First-principles data

Crystal	Symmetry	System	Method	Remark	E_surf [J m⁻²]
(100)-oriented YGa₄ surface	Imma	4.4 Å film	r2SCAN+SOC	doubtful: it includes the strain energy of another functional's geometry	0.91
(010)-oriented MoRuAl₄ surface	Cmmm	12.7 Å film	LDA (VWN)	doubtful: it includes the strain energy of another functional's geometry	1.19
(010)-oriented Ti₄Ni₂P₃ surface	Amm2	10.7 Å film	HSE	doubtful: it includes the strain energy of another functional's geometry	2.34
(100)-oriented ScZr₂Zn₅ surface	I4/mmm	4.4 Å film	DFT-LDA	doubtful: it includes the strain energy of another functional's geometry	1.97
(101)-oriented U₂O₂Te surface	I4/mmm	7.4 Å film	r²SCAN	doubtful: it includes the strain energy of another functional's geometry	0.83
(101)-oriented Ca₄La₂As₃O₂ surface	I4/mmm	4.4 Å film	DFT-LDA	doubtful: it includes the strain energy of another functional's geometry	0.89
(110)-oriented SrCaAg surface	C2/m	12.1 Å film	DFT-LDA	doubtful: it includes the strain energy of another functional's geometry	0.87
(110)-oriented Fe₃Co₂Pt₄Ni surface	Pmm2	8.6 Å film	EAM (force field)	-	2.31
(010)-oriented RuPdO₄ surface	Cmmm	9.5 Å film	SevenNet-0 (machine-learned potential)	-	0.57
(10-10)-oriented RuZn₂Si surface	P6₃/mmc	10.3 Å film	DFT-LDA	doubtful: it includes the strain energy of another functional's geometry	2.15
Ta5WRu4	P4/mmm	(101) surface, 9.4 Å film	r2SCAN+SOC	doubtful: it includes the strain energy of another functional's geometry	3.01
AgSnBi	I4mm	(100) surface, 8.4 Å film	GGA-PBEsol	-	0.56
(010)-oriented TiRu₃P₂ surface	Pmc2₁	6.8 Å film	r2SCAN+D3(BJ)	doubtful: it includes the strain energy of another functional's geometry	2.80
Pd3Ni3Ge2Si	P-62m	(10-10) surface, 21.5 Å film	GGA-PBEsol	-	1.71
HfVGe	P4/nmm	(100) surface, 3.7 Å film	vdW-DF3-opt1	doubtful: it includes the strain energy of another functional's geometry	2.54
ScHfZn2	P4/mmm	(110) surface, 6.9 Å film	r²SCAN	-	1.64
(001)-oriented CaO₂ surface	Immm	13.7 Å film	r²SCAN	-	0.84
(001)-oriented NaCrF₆ surface	Fm-3m	4.1 Å film	SevenNet-l3i5 (machine-learned potential)	-	0.12
(101)-oriented Sc₃Ru₂Pt surface	P4/mmm	12.2 Å film	HSE	doubtful: it includes the strain energy of another functional's geometry	2.20
(100)-oriented HfRuPtSi₂ surface	I-4m2	3.9 Å film	r2SCAN+rVV10+SOC	doubtful: it includes the strain energy of another functional's geometry	2.16
InGaAl2P4	I-42m	(100) surface, 13.9 Å film	MACE-MPA-0 (machine-learned potential)	-	1.01
Hf3ZrC2N2	R3m	(11-20) surface, 8.1 Å film	HISS	doubtful: it includes the strain energy of another functional's geometry	3.57
Mg2Cd2HgTe5	Imm2	(100) surface, 6.9 Å film	WC	doubtful: it includes the strain energy of another functional's geometry	0.35
(101)-oriented Cs₂TcBr₄I₂ surface	I4/mmm	12.4 Å film	MS-PBEl	doubtful: it includes the strain energy of another functional's geometry	0.02